Computed values

- amorphous phase of In-Ga-Zn-O with 2:1:2 cation stoichiometry, O atom (bonded to 1 In and 3 Zn; 3.51 Å from the defect) at an O vacancy holding one H (charge +1; as H on metal; the missing O was bonded to 1 In, 1 Ga and 1 Zn; nearest metals Ga at 1.9 Å, Zn at 2.2 Å, Zn at 2.7 Å, In at 3.0 Å and Ga at 3.7 Å): HSE06 on r2SCAN geometries (remark: such values missed their lab check; a learned potential made the glass) quadrupole coupling C_Q of ¹⁷O -2.33 MHz
- amorphous In-Ga oxide (In:Ga = 3:1), Ga atom (neighbours O at 1.82, 1.86 and 1.87 Å; H at 1.55 Å; nearest metal Ga at 3.03 Å; 1.55 Å from the defect) at an O vacancy holding two H (charge 0; as two H on metals; the missing O was bonded to 2 In and 2 Ga; nearest metals Ga at 1.8 Å, In at 2.3 Å, Ga at 2.5 Å, In at 2.6 Å and Ga at 3.5 Å): r2SCAN ΔSCF (remark: not checked against measurements; a learned potential made the glass) core-level Ga 2p binding-energy shift (relative to its element's mean in the defect-free film) -0.13 eV
- Ti2AlN (P63/mmc), O trapped at a vacancy of N, O next to 6 Ti, including the vacancy's formation, O taken from H2O with release of H2, removed N referred to the pure element: r2SCAN (remark: not checked against measurements) solution energy (without zero-point energy) 1.24 eV, solution energy (with zero-point energy) 1.02 eV
- alpha-quartz O$_2$Si (No. 154), complex formed by interstitial Na and a Mg atom occupying a Si lattice site (Na$_{\mathrm{i}}$–Mg$_{\mathrm{Si}}$), in its lowest form at each charge: HSE06 (remark: the supercell may bias an open shell's anisotropy; depends on the cell's size; it may have changed its form; not checked against measurements) transition level above the valence band top at -2% biaxial strain in the (001) plane (0/-1) 2.172 eV
- amorphous HfO$_2$ surface with OH at an areal density of 6.7 nm⁻², C atom (bonded to 2 H and O, and to O of the surface) of intact adsorbed HCHO, coverage 0.84 per nm²: r2SCAN ΔSCF on r2SCAN+rVV10 geometries (remark: its lab check passed, but had no case like this; one small patch, and a learned potential made the glass; at best metastable, as a reacted form is lower; a bond of the surface opens) core-level C 1s binding energy (from the vacuum level of the adsorbate-free surface, calibrated to one measured line) 293.09 eV
- borosilicate glass (BSG) with 4 B atoms per 15 Si atoms (Si$_{30}$B$_8$O$_{72}$ cell), reaction B-O + HCl → B-Cl + H-O of one molecule with one B-O bond, at one 1.37 Å bond picked for a low transition state, with the attacked B bonded to 3 O, and the leaving O to 1 B and 1 Si at an angle of 130° to the bond: PBE0-D3(BJ) on r2SCAN+rVV10 geometries (remark: barely checked against measurements; the glass is a bond-switching model; probably about 0.2 eV too low, to judge by coupled cluster on molecules; the attacked bond doesn't fully break) transition-state energy (relative to the free gas and the empty glass) 0.47 eV, activation barrier (from the molecule's lowest state beside the bond) 0.94 eV
- fcc Al, Au–vacancy pair moving on the Al sublattice, path: the lowest for long-range travel: PBEsol migration barrier 0.55 eV
- InGaZnO4 (P2/m), Hf on In's site next to Li on Zn's site, Ga and Zn ordered in rows, charge +1, spin 1/2, on the In site with 6 O at a mean 2.19 Å, about C1 symmetry, nucleus: O with 2 Ga at 1.97 Å and 1 Li at 2.14 Å, with the most spin: HSE06 principal ¹⁷O hyperfine value (smallest in size) 70.2 MHz, principal ¹⁷O hyperfine value (middle in size) 72.1 MHz, principal ¹⁷O hyperfine value (largest in size) -300 MHz, core-polarization part of the isotropic ¹⁷O hyperfine coupling 106 MHz
- Ga-Zn-O in the amorphous phase (Ga:Zn at. ratio 1:2), Zn atom (bonded to 4 O; 3.27 Å from the defect) at an O vacancy with one H 3.9 Å away (charge -1; as H on metal; the missing O was bonded to 4 Zn; the metals nearest to the vacant site are Zn at 1.6 Å, Zn at 1.8 Å, Zn at 1.9 Å, Zn at 2.1 Å and Zn at 2.9 Å): HSE06 on r2SCAN geometries (remark: such values missed their lab check; a learned potential made the glass; it may ionize in a larger cell; metals trap two of the electrons, and in HSE06 such forms are almost never as stable as charge +1) quadrupole coupling C_Q of ⁶⁷Zn -8.3 MHz
- monoclinic As$_2$Se$_3$ (No. 12), vanadium atom occupying an As lattice site, on the 4i site with 6 Se neighbours at a mean 2.68 Å: DD-RSH-CAM (remark: less sure for a partly filled d or f shell; this method missed its lab check) transition level above valence band (0/-1) 0.57 eV, transition level below conduction band (0/-1) 0.37 eV
- amorphous HfO$_2$ film on amorphous Al$_2$O$_3$, O atom (bonded to 1 Al at 1.80 Å and 2 Hf at 2.08 to 2.24 Å; 2.4 Å from the defect's centre; 0.8 Å into the amorphous HfO2 from the interface) at interstitial H (charge -1; 0.2 Å into the amorphous HfO2 from the interface) in a stack: PBEsol ΔSCF on HSE06 geometries (remark: atoms' shifts narrowly missed their lab check; one small model of the interface; includes a wider rearrangement of the stack) core-level O 1s binding-energy shift (relative to the mean line inside the amorphous HfO2 without the defect) 0.03 eV, initial-state part of the O 1s shift (relative to the mean line inside the amorphous HfO2 without the defect) -0.23 eV, final-state (screening) part of the O 1s shift (relative to the mean line inside the amorphous HfO2 without the defect) 0.26 eV
- the reaction cyclo[C(CH3)N(CH3)SiHN(CH3)]* → SiHN(C(CH3)(NCH3))(CH3)* on Ni/Si-terminated NiSi(010) (axes b < a < c): rev-vdW-DF2 (remark: this method missed its lab check) activation barrier from the adsorbed reactant 0.11 eV
- Al$_3$O$_3$N in the amorphous state, reaction Al-O + H2 → Al-H + H-O of one molecule with one Al-O bond, at one 1.74 Å bond picked for a low transition state, with the attacked Al bonded to 3 O and 1 N, and the leaving O to 3 Al at angles of 117° and 126° to the bond: PBE0-D3(BJ) on r2SCAN+rVV10 geometries (remark: the same calculation in r2SCAN+rVV10 missed its lab check on reaction energies; a learned potential made the glass; other bonds change too; the search is unsure in glasses with a metal; the attacked bond doesn't fully break) reaction energy (from the free gas and the empty glass, negative if favourable) 0.85 eV
- tetragonal HfO$_4$Si (No. 141), vanadium atom occupying a Si lattice site: r2SCAN Bader charge of the V atom (defect charge +1) 2.28 e, Bader charge of the V atom (defect charge 0) 2.10 e, Bader charge of the V atom (defect charge -1) 1.85 e, Bader charge of the V atom (defect charge -2) 1.51 e
- wurtzite GaN, complex formed by interstitial Be and an Al atom occupying a Ga lattice site (Be$_{\mathrm{i}}$–Al$_{\mathrm{Ga}}$), charge +2, Cs symmetry, local vibrational mode: the 4th highest of 10 found about its light atoms, mostly of atoms other than the defect's Be and Al: r2SCAN (remark: further local modes may be missing; may lie within the host's longitudinal optical band) share of the mode's kinetic energy (on an N 1.67 Å from the defect's Be) 0.02
- reaction Cr(CO)$_4$(PF$_3$)(g) → Cr(CO)$_3$(PF$_3$)(g) + CO(g): B2GP-PLYP-D3(BJ)//ωB97X-D3(BJ) (remark: not checked against measurements) bond dissociation energy at 0 K 1.93 eV
- Si vacancy near the interface of HfO$_2$/SiO$_2$ on Si (001), 1.7 Å into the Si from interface 1, the upper (001) face of Si against SiO2, at a site bonded to 4 Si: HISS (remark: one site in one model; one charge is only metastable; includes a wider rearrangement of the stack; not converged with the cell's size; the same calculation in HSE06 missed its lab check) transition level above valence band of Si (-1/-2) 1.53 eV
- monoclinic ZrO2 (P21/c), Mg on Zr's site next to a vacancy of O, charge -1, spin 1/2, on the O site with 3 Zr at a mean 2.09 Å, about C1 symmetry, nucleus: O with 4 Zr at 2.12 to 2.27 Å, 4.95 Å from the atom with the most spin: PBEsol on HSE06 geometries (remark: the sign means little, as η is near 1) quadrupole coupling eQVzz/h of ¹⁷O -0.71 MHz
- bare hexagonal La2O3(0001), top La atom (originally bonded to 6 O) carrying 3 acnac (the surface has 3 H on its O atoms; acnac = 4-iminopent-2-en-2-olate), 1.20 nm² cell: r2SCAN+rVV10 (remark: a state may be metastable; crowded by its periodic images) Bader charge of the La atom 2.15 e, total Bader charge of the ligands -2.46 e, outward displacement of the La atom 0.32 Å, length of the La atom's shortest bond to the surface 2.25 Å, number of the La atom's remaining bonds to the surface 3
- amorphous phase of In-Ga-Zn-O with 3:1:1 cation stoichiometry, In atom (bonded to 6 O; 3.33 Å from the defect) at interstitial H (charge +1; as a hydroxyl; nearest metals In at 2.4 Å, Zn at 2.6 Å, In at 2.6 Å, In at 2.9 Å and Ga at 3.0 Å): HSE06 on r2SCAN geometries (remark: such values missed their lab check, which had only other elements; a learned potential made the glass; the sign means little, as η is near 1) quadrupole coupling C_Q of ¹¹⁵In -129 MHz
- CNH$_2$* dissociating to CNH* + H* on Al/Cu-terminated θ-CuAl$_2$(101): RPBE//rev-vdW-DF2 (remark: not checked against measurements) reaction energy (each species adsorbed separately) -0.13 eV
- beta-Si3N4 (P63/m), Re on Si's site, charge 0, spin 1/2, about Cs symmetry, nucleus: N with 2 Si at 1.72 Å and 1 Re at 2.04 Å, 2.04 Å from the atom with the most spin: r2SCAN on HSE06 geometries (remark: in a test radical the isotropic part was over 25% off the all-electron value) isotropic ¹⁴N hyperfine coupling a -3.75 MHz, axial ¹⁴N hyperfine coupling b (A∥ = a + 2b) 0.82 MHz
- GeS$_2$ in the amorphous state, one CO molecule, at one cell's bottleneck, in a ring of 8 Ge and 8 S atoms, centred 2.48 Å from the nearest atom of the undisturbed glass, closest contact O to S 2.95 Å: rev-vdW-DF2 on r2SCAN+rVV10 geometries (remark: not checked against measurements; a learned potential made the glass) barrier to permeation (highest point of the easiest path through the glass, relative to the free gas) 0.47 eV, barrier to diffusion (highest point of the easiest path through the glass, relative to the lowest site) 0.72 eV
- zinc-blende SZn, Li–vacancy pair moving on the Zn sublattice, path: the lowest for long-range travel, charge -3: r2SCAN (remark: the pair may not be bound; not checked against measurements) migration barrier 1.19 eV, migration volume (positive if pressure raises the barrier) -1.4 Å³, slope of the migration barrier with tensile biaxial strain in the (001) plane (minimum over orientations) -31 meV/%, slope of the migration barrier with tensile biaxial strain in the (001) plane (maximum over orientations) 78 meV/%, slope of the migration barrier with tensile strain under uniaxial stress along [110] (minimum over orientations) -17 meV/%, slope of the migration barrier with tensile strain under uniaxial stress along [110] (maximum over orientations) 54 meV/%